Calculations on zirconium gold indium nitride (Zr4AuInN2) [No. 187] with r2SCAN meta-GGA yield a formation energy per atom of -1.22 eV atom⁻¹.